Calculated properties

When HfO₂ in the tetragonal P42/nmc structure with Y replacing 6.25% of the cations, charge-balanced by vacancies on 1.56% of the O sites (εxx = εyy = +2% referred to the polar phase's (001) plane, this phase's own lowest-energy orientation, one SQS realization, Hf₃₀Y₂O₆₃) is calculated with HSE06 on r2SCAN+rVV10 geometries (remark: not checked against measurements; the tetragonal cell is distorted, and is tetragonal only on average), the top of the occupied states relative to that of the polar orthorhombic Pca2_1 film, anion-aligned is -0.02 eV and the CBM position referenced to the CBM of the polar Pca21 film, using anion alignment is 1.05 eV.
When Hf₀.₅Zr₀.₅O₂ in the tetragonal P42/nmc structure with Mg replacing 6.25% of the cations, charge-balanced by vacancies on 3.12% of the O sites (εxx = εyy = 0% referred to the polar phase's (001) plane, this phase's own lowest-energy orientation, one SQS realization, Hf₁₅Zr₁₅Mg₂O₆₂) is calculated with HSE06 on r2SCAN+rVV10 geometries (remark: not checked against measurements), the top of the occupied states relative to that of the polar orthorhombic Pca2_1 film, anion-aligned is -0.11 eV and the CBM position referenced to the CBM of the polar Pca21 film, using anion alignment is 0.28 eV.
When monoclinic P21/c HfO₂ with 6.25% cation-site Nd doping and 1.56% of O sites vacant for charge compensation (εxx = εyy = -2% referred to the polar phase's (001) plane, this phase's own lowest-energy orientation, one SQS realization, Hf₃₀Nd₂O₆₃) is calculated with HSE06 on r2SCAN+rVV10 geometries (remark: not checked against measurements; 4f levels left out), the top of the occupied states relative to that of the polar orthorhombic Pca2_1 film, anion-aligned is -0.10 eV and the CBM position referenced to the CBM of the polar Pca21 film, using anion alignment is 0.05 eV.
We ran HSE06 on r2SCAN+rVV10 geometries on antipolar orthorhombic (Pbca) HfO2 with La on 6.25% of the cation sites and Ta on 6.25% of the cation sites (clamped to the polar phase's (001) plane at 0% biaxial strain, in its own lowest orientation, one quasi-random Hf28La2Ta2O64 cell) (remark: not checked against measurements) and found that its top of the occupied states relative to that of the polar orthorhombic Pca2_1 film, anion-aligned is -0.02 eV and its CBM position referenced to the CBM of the polar Pca21 film, using anion alignment is -0.09 eV.